Calculated properties

[DFT-LDA] SnSi2Ge3 in Imm2, #44, (0 1 0) facet, 6.1 Å thick hydrogen-passivated film: VBM depth below vacuum = 4.1 eV
[PBE+D3(BJ)] zinc tungstate in C2/c, #15: mean interlayer d-spacing = 6.431 Å